Relaxed structures from a DFT study of C on O's site next to Mg on Al's site in Al2O3 (R-3c)

They can include metastable forms, forms that only their symmetry keeps from distorting, and reference structures, such as a clean host or a free molecule. Many lattices were held, and may come from another functional. Learned potentials proposed many of the starting structures, and made any amorphous part.

A supercell with the defect (75 Al, 1 C, 1 Mg and 113 O atoms, net moment 1 μB), relaxed in HSE06:
190
Lattice="4.7596 10.9917 -4.3321 7.1393 -9.6178 -4.3321 -11.8989 -1.374 -4.3321" pbc="T T T"
Al -0.005 -0.012 -11.069
Al -0.145 -2.769 -10.649
Al -2.375 1.369 -10.598
Al 2.375 1.364 -10.583
O -1.038 -4.181 -9.798
O -0.792 -1.223 -9.77
O -3.314 0.006 -9.754
O -0.724 1.271 -9.752
O -3.1 2.848 -9.781
O 1.643 2.855 -9.75
O -3.147 -5.41 -9.748
O -3.135 -2.858 -9.742
O 4.026 -1.266 -9.724
O 1.461 -0.016 -9.735
O 6.215 0.008 -9.744
O 4.027 1.256 -9.739
O -0.921 4.124 -9.749
O -3.113 5.385 -9.746
C 1.26 -2.967 -9.32
Al 0.015 -5.475 -8.987
Al -4.77 -5.503 -8.9
Al -2.4 -1.365 -8.91
Al 7.138 -1.376 -8.913
Al -4.744 2.747 -8.906
Al 4.76 2.719 -8.88
Al -0.003 2.751 -8.909
Al -2.391 6.884 -8.891
Al 2.412 -1.347 -8.817
Al -4.759 -8.253 -8.423
Al -2.389 -4.121 -8.439
Al 2.633 -4.125 -8.439
Al -4.764 -0.001 -8.421
Al -0.009 0.018 -8.433
Al 4.775 -0.005 -8.417
Al 9.499 0.014 -8.437
Al -2.378 4.112 -8.426
Al 2.369 4.106 -8.418
Al -4.765 8.246 -8.408
O 0.812 -3.806 -8.076
O -3.835 -9.622 -7.575
O -6.409 -8.355 -7.591
O -1.646 -8.337 -7.581
O -4.033 -6.761 -7.582
O 0.726 -6.666 -7.56
O -6.217 -5.496 -7.574
O -1.397 -5.458 -7.569
O -4.028 -4.239 -7.576
O 5.518 -4.246 -7.553
O -6.403 -2.633 -7.569
O -1.649 -2.624 -7.596
O 7.852 -2.638 -7.591
O -3.84 -1.377 -7.581
O 5.694 -1.369 -7.571
O 10.363 -1.363 -7.599
O -6.411 -0.11 -7.574
O -1.656 -0.107 -7.577
O 3.136 -0.102 -7.553
O 7.857 -0.104 -7.588
O -4.033 1.444 -7.571
O 0.739 1.494 -7.583
O 5.491 1.489 -7.578
O 10.245 1.493 -7.595
O -6.227 2.748 -7.587
O -1.443 2.74 -7.586
O 3.302 2.742 -7.571
O 8.058 2.744 -7.59
O -3.984 3.891 -7.628
O 0.729 4.015 -7.589
O 5.486 4.016 -7.594
O -6.561 5.618 -7.64
O -1.651 5.607 -7.586
O 3.115 5.605 -7.622
O 0.928 6.866 -7.597
O -3.793 6.957 -7.577
O -6.422 8.119 -7.567
O -1.625 8.153 -7.572
O -4.031 9.747 -7.577
O 3.341 -5.507 -7.549
O 3.181 -2.62 -7.502
O 0.93 -1.276 -7.51
Al -2.401 -6.875 -6.75
Al 9.473 -2.776 -6.756
Al -0.006 -2.658 -6.75
Mg -4.797 5.457 -6.827
Al -7.144 -6.876 -6.738
Al 2.387 -6.86 -6.736
Al -4.759 -2.749 -6.736
Al 4.808 -2.747 -6.702
Al -7.135 1.38 -6.74
Al -2.381 1.376 -6.743
Al 2.382 1.376 -6.724
Al 7.14 1.38 -6.734
Al -0.005 5.499 -6.746
Al 4.754 5.502 -6.745
Al -2.38 9.621 -6.738
Al 2.378 -9.611 -6.261
Al -4.768 -5.491 -6.254
Al -2.392 -1.363 -6.264
Al 7.137 -1.358 -6.257
Al -9.53 2.74 -6.264
Al 0.009 2.737 -6.268
Al -4.74 2.756 -6.27
Al -2.39 6.869 -6.263
Al 2.366 6.868 -6.281
Al 7.137 6.87 -6.251
Al -0.064 -5.604 -6.169
Al 4.775 -5.496 -6.242
Al -7.137 -1.368 -6.248
Al 2.415 -1.366 -6.213
Al 4.758 2.751 -6.244
O 1.629 -5.567 -5.46
O -0.688 -4.019 -5.491
O 4.005 6.754 -5.467
O 4.027 -9.723 -5.422
O 1.64 -8.115 -5.419
O 6.41 -8.138 -5.417
O -0.95 -6.923 -5.393
O 3.827 -6.864 -5.409
O -3.097 -5.61 -5.436
O 6.411 -5.621 -5.405
O -5.489 -4.005 -5.411
O 4.046 -4.014 -5.392
O 1.458 -2.755 -5.442
O -8.06 -2.737 -5.423
O -3.296 -2.749 -5.425
O 6.224 -2.741 -5.403
O -10.252 -1.488 -5.406
O -5.483 -1.479 -5.412
O -0.733 -1.486 -5.413
O 4.049 -1.477 -5.375
O -7.865 0.12 -5.409
O -3.108 0.109 -5.406
O 1.667 0.116 -5.39
O 6.407 0.12 -5.41
O -10.441 1.366 -5.413
O -5.684 1.384 -5.404
O -0.911 1.367 -5.417
O 3.843 1.379 -5.403
O -7.873 2.639 -5.416
O -3.086 2.624 -5.41
O 1.653 2.632 -5.416
O 6.408 2.642 -5.418
O -5.455 4.173 -5.367
O -0.701 4.222 -5.421
O 4.021 4.233 -5.425
O -3.201 5.494 -5.363
O 1.457 5.494 -5.43
O 6.209 5.495 -5.426
O -0.723 6.758 -5.422
O 1.64 8.36 -5.441
O 6.408 8.354 -5.415
O 3.832 9.611 -5.425
Al 4.76 -8.241 -4.575
Al -2.374 -4.122 -4.595
Al 2.386 -4.116 -4.57
Al -9.513 -0.001 -4.569
Al -4.764 0.008 -4.574
Al 0.007 0.005 -4.567
Al 4.765 0.01 -4.554
Al -2.314 4.086 -4.577
Al 2.37 4.118 -4.578
Al 4.742 8.22 -4.594
Al 2.383 -6.877 -4.084
Al -4.757 -2.742 -4.092
Al 0.012 -2.743 -4.097
Al 4.761 -2.741 -4.069
Al -7.138 1.399 -4.096
Al -2.378 1.363 -4.095
Al 2.385 1.373 -4.079
Al 0.004 5.495 -4.099
Al 4.735 5.487 -4.104
O 3.1 -5.384 -3.259
O 0.92 -4.121 -3.268
O -1.648 -2.864 -3.285
O -4.03 -1.252 -3.254
O 0.736 -1.266 -3.252
O -1.454 -0.005 -3.251
O 0.914 4.109 -3.255
O 3.074 5.364 -3.271
O 3.103 -2.859 -3.247
O -6.221 0.025 -3.24
O 3.305 0.005 -3.236
O -4.034 1.273 -3.247
O 0.732 1.256 -3.242
O -1.64 2.845 -3.248
O 3.107 2.856 -3.245
Al -2.38 -1.378 -2.419
Al 2.386 -1.372 -2.393
Al 0.004 2.739 -2.404
Al 0 -0.006 -1.921
